A substitutional Ga impurity at the Si site in wurtz-kesterite CZSiS (1 of 4 replaced) was studied in PET-OMat-S (machine-learned potential), where its energy of substitution equals -0.1 eV.
Within DFT (PBEsol), CsNaCd₂Sb₂ (space group P3̄m1, trigonal) is found to have a formation energy per atom of -0.4 eV atom⁻¹.
Os₇Ru₂As₆ (space group R3, rhombohedral) was studied in r2SCAN meta-GGA, where its formation energy per atom equals 0.3 eV atom⁻¹.
Within DFT (PBEsol), TiWSi (space group Pnma) is found to have a density of electronic states g(E) within roughly 0.4 eV on either side of the Fermi level of 0.474 states/eV per atom.